At the DFT-r2SCAN level, Ti5P3 (space group P63/mcm) shows a Ti 3d electron count per atom (filled states) of 3.1, an EF-referenced center of mass of the occupied Ti 3d partial DOS of -2.11 eV, a P 3p electron count per atom (filled states) of 3.8 and an EF-referenced center of mass of the occupied P 3p partial DOS of -4.57 eV. According to DFT-r2SCAN, Zr6CoAs2 (space group P-62m) has a resistivity × MFP, worst axis of 34.4 ×10⁻¹⁶ Ω m². According to DFT-r2SCAN, tetragonal PtSeCl (space group P42/mmc, No. 131) has an incompressibility of 37 GPa. According to DFT-r2SCAN, PdAuZn (space group I4mm) has a shear modulus G of 28.0 GPa, a Young modulus of 79.1 GPa, a Poisson's ratio of 0.41, a theoretical density of 13.4 g/cm3, a modulus of hydrostatic compression of 153 GPa and an A^U of 8.8. At the DFT-r2SCAN level, tetragonal Ta3V4Sn (space group P4/mmm, No. 123) shows a mean atomic volume of 16 A^3/atom. According to r²SCAN+rVV10 shifted to the HSE06 gap, monoclinic La2AtBr5 (space group Pm, No. 6) has a n(0) of 2.11, a high-frequency dielectric constant of 4.47, a real refractive index (589 nm) of 2.19, a double refraction at long wavelengths of 0.067, a double refraction for 589 nm light of 0.079 and an Abbe number (νd) of 20. At the r²SCAN+rVV10 level, triclinic C10H10Cl6OZr (space group P-1, No. 2) shows an O 2p electron count per atom (filled states) of 4.6, a DOS-weighted average of E − E_VBM over occupied O 2p states of -4.32 eV, a Cl 3p electron count per atom (filled states) of 5.3 and a DOS-weighted average of E − E_VBM over occupied Cl 3p states of -1.75 eV. At the DFT-r2SCAN level, rhombohedral Zr2(PO4)3 (space group R-3c, No. 167) shows a dNN(P–O) of 1.53 angstrom and a dNN(Zr–O) of 2.06 angstrom. According to DFT-r2SCAN, monoclinic Fr2Hg2F7 (space group C2/m, No. 12) has a real part of the dielectric constant at a wavelength of 633 nm of 2.3 and an absorptive part ε2 of the complex permittivity for 633 nm light of 0.20. At the DFT-r2SCAN level, cubic Y4Pd12Zn (space group Im-3m, No. 229) shows an electric field gradient Vzz at Y of 0.35 ×10²¹ V/m², an asymmetry parameter of the electric field gradient at Y of 0.00 and an electric field gradient Vzz at Zn of 0.00 ×10²¹ V/m². At the r²SCAN + SOC level, rhombohedral Hf2Co3Ni (space group R-3m, No. 166) shows a magnetocrystalline anisotropy energy per unit volume of -2.22 MJ/m³, a MCA energy of -0.38 meV per magnetic atom and a spin magnetization of 0.46 T. According to DFT-r2SCAN, orthorhombic Fe2Ni5Ga (space group Fmmm, No. 69) has a local magnetic moment on Fe of 3.03 Bohr magnetons and a local magnetic moment on Ga of -0.04 Bohr magnetons. According to DFT-r2SCAN, tetragonal Mg2Ir3PdSi4 (space group P-4m2, No. 115) has an ε2^inter(0.5 eV) of 52, an ε2^inter(0.75 eV) of 53, an ε2^inter(1 eV) of 42, an ε2^inter(1.25 eV) of 36, an ε2^inter(1.5 eV) of 31 and an ε2^inter(2 eV) of 21. According to r²SCAN + SOC, CsNaZrCl6 (space group P-31c) has a spin splitting of the valence band of 0.00 meV, a spin-splitting coefficient αVB of 0.00 eV Å, a spin-orbit-induced spin splitting in the conduction band of 0.00 meV and a k-linear conduction-band spin-splitting coefficient of 0.00 eV Å. According to DFT-HSE06, orthorhombic Ba4Gd2Cd3S10 (space group Cmc21, No. 36) has a computed Eg of 2.7 eV. According to r²SCAN+rVV10, orthorhombic Re2O7 (space group P212121, No. 19) has a ⟨V_Bader⟩(Re) of 10.0 Å³ and a ⟨V_Bader⟩(O) of 14.9 Å³.